Compound	Space group	Theory	Theoretical band gap [eV]	measured
UMoO4	Cmmm	r2SCAN+U	1.0	-
C4H9Li2MoNO9	C2/m	HSE06 hybrid DFT	5.2	-
Pd4SbP	Cmc21	HSE06 hybrid DFT	0.0	-
CsRb3Cd2Ge2	Pm	HSE06 hybrid DFT	0.6	-
Bi2MgRhO6	P21/c	HSE06 hybrid DFT	0.6	-
KBa4(BO3)3	Ama2	HSE06 hybrid DFT	5.5	-
Sr3Fe2TeO9	P-3c1	r2SCAN+U	3.0	-
C26H32Cd2N6O12	P-1	HSE06 hybrid DFT	4.6	-
CaInF5	C2/c	HSE06 hybrid DFT	7.4	-
Ba4HfAs4	P42/nmc	HSE06 hybrid DFT	1.4	-
U4Tc7Ge6	Im-3m	r2SCAN meta-GGA	0.0	-
Sr4N2IF	R-3m	HSE06 hybrid DFT	2.6	-
Ag2GaAlO4	I-4	HSE06 hybrid DFT	2.0	-
carbon nitride imide (C2HN3)	-	HSE06 hybrid DFT	6.1	-
Ra2Rh3O8	P-1	HSE06 hybrid DFT	1.5	-
BaGa4Se7	Pc	HSE06 hybrid DFT	2.6	band gap = 2.64 eV